Sn_5 cluster on the clean RuO2(110) surface, most stable of the structures adsorbed flat by PBEsol (remark: the slab's magnetism may be an artefact) => smallest Sn-Sn separation within the cluster 2.94 Å, shortest bond length to surface O 2.07 Å, total Bader charge of the cluster 3.88 e, Σm_Hirshfeld over the cluster atoms (spin only) 0.0 μ_B, E_adh (vs. isolated cluster at its as-adsorbed geometry, positive if bound) 9.82 eV